DFT results

compound & case & method & remark & log10(rate/s⁻¹) per free site from the gas at 1 Torr, 100 °C & log10(rate/s⁻¹) per free site from the gas at 1 Torr, 200 °C & log10(rate/s⁻¹) per free site from the gas at 1 Torr, 300 °C & log10(rate/s⁻¹) per free site from the gas at 1 Torr, 400 °C & log k (base 10, s⁻¹) referenced to the adsorbed state, T = 100 °C & log k (base 10, s⁻¹) referenced to the adsorbed state, T = 200 °C \\
\hline
low-cristobalite SiO$_2$(101) with 4.9 single silanol groups per square nanometre & reaction O-SbCl2* + H2S → O-SbCl(SH)* + HCl (co-reactant's ligand exchange; following O-H* + SbCl3 → O-SbCl2* + HCl; the grafted Sb is bonded to one O of the surface), 1.63 nm² cell & transition-state theory on r2SCAN+rVV10 & this method missed its lab check on barriers; a higher saddle may lie on the way; the products lie above the transition state & -1.4 & -0.8 & -0.4 & -0.1 & 2.7 & 4.4 \\